{"formula": "As2SSe2", "sg": "#12", "xc": "HSE06+D3(BJ)", "calculated VBM–CBM gap [eV]": 1.11, "measured": "As2SSe2 (amorphous): optical gap = 1.62 eV (298 K, glass; edge at 15% transmission, 0.178 cm thick (absorption about 8 cm-1), optical transmission)"}